{"compound": "Pt2O2SeS", "space_group": "Pm", "method": "LDA", "remark": "doubtful: it includes the strain energy of another functional's geometry", "energy of mixing from PtOSe and PtOS in the P3m1 structure [meV/atom]": -0.352}